{"compound": "W2Nb", "space_group": "Fd-3m", "system": "Na_Nb, 1 in 8", "method": "PBEsol", "ΔE_sub [eV]": 2.7}
{"compound": "GaAlNSb", "space_group": "Cc", "system": "O substituting for N, 1 in 8", "method": "LDA", "remark": "doubtful: it includes the strain energy of another functional's geometry", "ΔE_sub [eV]": -1.7}